With AM05, we obtain for VIr<sub>2</sub>Zn [P4/mmm] (-1% biaxial strain in the (001) plane) a D(E) averaged from about 0.2 eV below to about 0.2 eV above E<sub>F</sub> of 0.763 states/eV per atom, a mean magnitude of the group velocity on the Fermi surface of 4.997 10⁵ m/s, a strain-induced change in total energy of 2.149 meV atom⁻¹ and an average in-plane stress (tensile positive) of -2.625 GPa.
With HSE06, we obtain for rock salt GaTe (-2% uniaxial strain along [111]) a D(E) averaged from about 0.2 eV below to about 0.2 eV above E<sub>F</sub> of 0.390 states/eV per atom, a mean magnitude of the group velocity on the Fermi surface of 11.47 10⁵ m/s, a strain-induced change in total energy of -0.737 meV atom⁻¹ and a uniaxial tensile stress (negative in compression) of 0.178 GPa.
Calculations on MnRh<sub>2</sub>Al<sub>3</sub> [P4/mmm] (+1.5% biaxial strain in the (001) plane, other dimensions held) with r²SCAN yield a D(E) averaged from about 0.2 eV below to about 0.2 eV above E<sub>F</sub> of 0.290 states/eV per atom, a spin polarization near the Fermi level of 5.55 %, a largest local magnetic moment (spin contribution) of 3.178 μ_B, a strain-induced change in total energy of 6.468 meV atom⁻¹ and an average in-plane stress (tensile positive) of 4.938 GPa.
Calculations on Mg<sub>3</sub>CuZn<sub>2</sub> [P4/mmm] with r2SCAN+D3(BJ)+SOC yield a D(E) averaged from about 0.2 eV below to about 0.2 eV above E<sub>F</sub> of 0.275 states/eV per atom.